Simulation summary

According to transition-state theory on r2SCAN+rVV10 (no better than guessing on published processes), the initial uptake of MoO2Cl2 after the inhibitor 3-hexyne (100 Pa; a layer with a one-molecule gap in each cell wherever it stays) on clean Co(0001) vs. amorphous HfO₂ with 6.7 OH/nm² (precursor at 10 Pa) (remark: this method missed its lab check on sticking probabilities; first steps on ideal surfaces, not a film's selectivity; one patch of a glass that a learned potential made; the limits are for a further step that takes 1 s or no time; this approach missed its lab check on selectivity; uptake on Co(0001) may be too high) has a minimum log10 ratio of the uptake rate on Co(0001) to that on HfO₂ at 550 °C of -1.0 and an upper limit of log10 of the uptake rate on Co(0001) over that on HfO₂ at 550 °C of 0.0.